Calculated properties

Au3Cs3As2 [#166]; r²SCAN+rVV10; magnetic moment 0.0 Bohr magnetons per atom
Be2LiNaF6 [#61]; HSE06; calculated smallest direct band-gap energy Eg,dir 10.10 eV
GaZrCu2 [#225]; anisotropic Eliashberg theory in PBEsol; superconducting critical temperature Tc (anisotropic Migdal–Eliashberg) 0.6 K
Y3La [#221]; r²SCAN+rVV10; formation energy per atom 0.1 eV per atom
PtC2N2 [#8]; HSE06; calculated electronic band gap 4.3 eV
Y2C3N6 [#12]; r²SCAN, of the electrons alone; birefringence Δn 0.680; refractive index (RI) 2.056
AgMoO2(AsO4) [Pnma]; HSE06; calculated smallest direct band-gap energy Eg,dir 3.30 eV
PtBa2K2 [#160]; r²SCAN+rVV10; calculated electronic band gap 0.0 eV
GeBr2 [#164]; r2SCAN; high-frequency dielectric constant ε∞ 5.61
SnPb3Se3I2 [#156]; r²SCAN with spin-orbit coupling; r²SCAN conduction-band-edge Rashba constant 0.96 eV Å; fraction of the CBM spin texture along a single axis (r2SCAN) 50 %; overall single-axis fraction of the CBM spin texture (r2SCAN) 50 %; ΔE_valley (VBM, r2SCAN) 0.000 meV
MgCsHF2 [#123]; r²SCAN+rVV10; D_calc 4.43 g cm⁻³; energy above the convex hull of competing phases 59 meV/atom; cohesive energy 3.78 eV per atom
SnTl2S2 [#70]; r2SCAN; mean atomic volume 30 Å^3/atom
CdSb2Po2Br4 [#156]; HSE06+D3; calculated electronic band gap 0.9 eV
NaGe3P3 [Pmc21]; r²SCAN+rVV10; magnetic moment 0.0 Bohr magnetons per atom
BaNa2Cs2Sb2 [#166]; r²SCAN+rVV10; calculated electronic band gap 1.2 eV
PdMgAs [#216]; a learned potential; relative energy of the lowest competing CSP structure (this crystal = 0, both MLIP-relaxed) -65 meV/atom